When a sheet of PbSe is calculated with HSEsol (remark: doubtful), the E_vac − E_VBM is 5.11 eV.
We ran DFT-PBEsol on Ti2Te3 in #163 (ε_[0001] = -1.6%, uniaxial) and found that its mean atomic volume is 23.6 Å3/atom.
We ran DFT-PBEsol on ScYO3 in P63/mmc (at 3 GPa) and found that its calculated Eg (direct) is 3.268 eV.
We ran DFT-PBE on In2AlGaS6 in #146 and found that its electron effective mass is 0.11 m0.
When MgIn2S4 in Fd-3m is calculated with DFT-PBE, the calculated energy gap is 1.78 eV.
We ran revTPSS on Mg2PBr in #187 and found that its mean atomic volume is 24.7 Å3/atom.
When CdAl2HfO6 in #164 (biaxially strained by +3% in the (0001) plane) is calculated with DFT-PBE, the mean atomic volume is 11.9 Å3/atom.
When GaAl2 in #139 (at p = 5 GPa) is calculated with PET-OMAD-S (machine-learned potential), the lowest zone-center optical phonon frequency (negative if imaginary) is 99.57 cm⁻¹.
When InGaAlP3 in #156 is calculated with DFT-PBEsol (remark: doubtful), the average high-frequency dielectric constant is 9.982 and the mean long-wavelength refractive index is 3.159.
We ran PET-MAD-S 1.6 (machine-learned potential) on MoTaAs3 in #12 (ε_[100] = +1%, uniaxial) and found that its mean atomic volume is 18.6 Å3/atom.
When Lu2ZnS4 in #227 is calculated with DFT-PBE, the mean atomic volume is 22.7 Å3/atom.
We ran HSE06@PBE on a sheet of InGaSe2 (-1% uniaxial strain along a shortest lattice vector) (remark: doubtful) and found that its E_vac − E_VBM is 6.50 eV.
When WTiSi2 in Pmc21 (+2% uniaxial strain along [001]) is calculated with rSCAN, the mean density of states in a window of roughly ±0.2 eV centred on EF is 0.691 states/eV per atom.
When Ta2NbN3 in P3 is calculated with DFT-r2SCAN, the lattice constant a is 5.216 angstrom, the lattice parameter c is 5.819 angstrom, the calculated density is 12.03 g/cm3 and the mean nearest-neighbor separation is 2.085 angstrom.
When PbMoO2S in #123 is calculated with DFT-PBEsol, the mean density of states in a window of roughly ±0.2 eV centred on EF is 0.543 states/eV per atom.
We ran PBEsol+U on rutile-type MnF2 and found that its incompressibility is 98 GPa. Experiment gives it a bulk modulus of 88.8 GPa (rutile, 300 K, adiabatic, Hill average of single-crystal constants, pulse ultrasonic).